1. OH adsorbed on Rh(211): rev-vdW-DF2 shortest bond from adsorbate O to surface Rh 2.07 Å, O-H bond length within the adsorbate 0.98 Å